Calculated properties

Q: What does r2SCAN with HSE06's shift give for amorphous SiKMgOx (Si:K:Mg = 77:14:9) (remark: a learned potential made the glass)?
A: The calculated Tauc band gap is 6.66 eV and the refractive index at 633 nm is 1.496.

Q: What does r2SCAN with HSE06's shift give for amorphous SiNaOx (Si:Na = 83:17) (remark: a learned potential made the glass)?
A: The calculated Tauc band gap is 6.96 eV and the refractive index at 633 nm is 1.477.

Task: estimate the r2SCAN with HSE06's shift result for amorphous Si85B15 oxynitride with 50% N (remark: a learned potential made the glass).
Answer: calculated Tauc band gap 4.78 eV and refractive index at 633 nm 1.760

Task: estimate the r2SCAN with HSE06's shift result for amorphous BSiGeOx (B:Si:Ge = 44:39:17) (remark: a learned potential made the glass).
Answer: calculated Tauc band gap 6.90 eV and refractive index at 633 nm 1.479

Task: estimate the r2SCAN with HSE06's shift result for amorphous SiLaTiZrOx (Si:La:Ti:Zr = 65:18:11:6) (remark: a learned potential made the glass).
Answer: calculated Tauc band gap 4.62 eV and refractive index at 633 nm 1.706

Q: What does r2SCAN with HSE06's shift give for amorphous Si-O-N (N/(N+O) = 0.45) (remark: a learned potential made the glass)?
A: The calculated Tauc band gap is 4.97 eV and the refractive index at 633 nm is 1.708.

Task: estimate the r2SCAN with HSE06's shift result for amorphous GePSe (atomic ratio Ge:P:Se = 30:10:60) (remark: a learned potential made the glass; this method failed a lab check: Tauc gap, between like materials).
Answer: calculated Tauc band gap 1.49 eV

Task: estimate the r2SCAN with HSE06's shift result for amorphous Sb29Ge23Se39Te9 (remark: a learned potential made the glass; this method failed a lab check: Tauc gap, between like materials).
Answer: calculated Tauc band gap 0.681 eV

Task: estimate the r2SCAN with HSE06's shift result for amorphous TaNbLaOx (Ta:Nb:La = 57:34:9) (remark: a learned potential made the glass).
Answer: calculated Tauc band gap 4.36 eV and refractive index at 633 nm 2.136

Task: estimate the r2SCAN with HSE06's shift result for amorphous Ge–Te–Se (22 at.% Ge, 28 at.% Te and 50 at.% Se) (remark: a learned potential made the glass; this method failed a lab check: Tauc gap, between like materials).
Answer: calculated Tauc band gap 1.29 eV

Q: What does r2SCAN with HSE06's shift give for amorphous Ge26S50Te24 (remark: a learned potential made the glass; this method failed a lab check: Tauc gap, between like materials)?
A: The calculated Tauc band gap is 1.30 eV.

Task: estimate the r2SCAN with HSE06's shift result for amorphous Hf-Lu-O-N (cation ratio Hf:Lu = 90:10, N/(N+O) = 0.38) (remark: a learned potential made the glass).
Answer: calculated Tauc band gap 3.57 eV and refractive index at 633 nm 2.350

Task: estimate the r2SCAN with HSE06's shift result for amorphous GaWOx (Ga:W = 95:5) (remark: a learned potential made the glass).
Answer: calculated Tauc band gap 3.80 eV and refractive index at 633 nm 1.899

Q: What does r2SCAN with HSE06's shift give for amorphous LaNbZrOx (La:Nb:Zr = 50:42:8) (remark: a learned potential made the glass)?
A: The calculated Tauc band gap is 4.64 eV and the refractive index at 633 nm is 2.115.

Task: estimate the r2SCAN with HSE06's shift result for amorphous Ta50La30Nb11Ti9 oxide (remark: a learned potential made the glass).
Answer: calculated Tauc band gap 4.63 eV and refractive index at 633 nm 2.096

Task: estimate the r2SCAN with HSE06's shift result for amorphous Al-Si-O-N (cation ratio Al:Si = 55:45, N/(N+O) = 0.15) (remark: a learned potential made the glass).
Answer: calculated Tauc band gap 5.63 eV and refractive index at 633 nm 1.653